Calculated properties

compound  symmetry  case  method  volume per atom [Å³ per atom]
La2TaAsO8  Cm, No. 8  -3% biaxial strain in the (001) plane  GGA-PBE  13